{"formula": "Ba2AuZnN", "sg": "P21/m, monoclinic", "xc": "r2SCAN+rVV10", "number of 2p electrons per nitrogen atom in filled states": 4.7, "occupied N 2p band centre relative to E_F [eV]": -2.29}